crystal  symmetry  case  theory  remark  result  experiment
Ga2TeSe  P3m1  -  PET-OMat-S+D3(BJ) (machine-learned potential)  -  shear modulus (Hill average) 17.94 GPa; Young's modulus (Hill average) 44.45 GPa; elastic constant C11 78.72 GPa; elastic constant C12 21.96 GPa; elastic constant C13 10.26 GPa; elastic constant C33 35.65 GPa  -
W3MoS4Te4  Pm  neutral tungsten vacancy (V_W) (next to 2 Mo, 1 S and 5 Te), 24-atom simulation cell  PBE+D3(BJ)  doubtful  density of states within about 0.4 eV of the Fermi level 0.394 states/eV per atom  -
Ba2SrPt3Sb3  R32  tin on the antimony site (Sn_Sb), substituted fraction x = 1/12  r2SCAN  -  density of states within about 0.4 eV of the Fermi level 0.519 states/eV per atom  -
Ti2CN  P4/mmm  (110) surface, 6.4 Å slab  LDA  -  density of states within about 0.2 eV of the Fermi level 0.312 states/eV per atom  -
NbVO5  Cm  (010) surface, 3.7 Å slab  MACE-MPA-0 (machine-learned potential)  -  surface energy 0.5 J/m2  -
Ga6Se3Te2S  -  two-dimensional structure  PBEsol  -  lattice constant a 6.620 Å; height between the outermost atoms 4.991 Å  -
In2SeS  P3m1  two-dimensional structure, 2L  PBE+D3(BJ)  -  calculated band gap 1.2 eV  -
InGaAl10As12  Amm2  -  GFN1-xTB (tight binding)  -  volume 22 Å³/atom  -
rutile (titanium dioxide)  -  -  LDA  -  formation energy -3.5 eV/atom  formation enthalpy = -3.15 eV/atom (rutile, 298 K)
KNaF2  R-3m  (11-20) surface, 7.0 Å slab  PBEsol  -  surface energy 0.4 J/m2  -
WRuO4  Cmmm  (010) surface, 10.2 Å slab  PBEsol  -  work function 5.2 eV  -
zinc silicon nitride  R3m  (11-20) surface, 6.1 Å slab  optB88-vdW  -  calculated band gap 1.6 eV  -
Mg2CdZn3O6  Cm  yttrium on the magnesium site (Y_Mg) (site 2 of 2), substituted fraction x = 1/6  r2SCAN  -  substitution energy -0.9 eV  -
SnGe3SSe3  Pm  -  HSE06  -  calculated widest gap near the Fermi level 1.211 eV; calculated gap between filled and empty levels 1.211 eV  -
CdHgSSe  P3m1  (11-20) surface, 4.2 Å film  LDA  doubtful: it includes the strain energy of another functional's geometry  surface energy 0.4 J/m2  -
HfPtSe4  P-3m1  tin on the platinum site (Sn_Pt), substituted fraction x = 1/4  PET-OMAD-S (machine-learned potential)  doubtful: it includes the strain energy of another functional's geometry  substitution energy 0.0 eV  -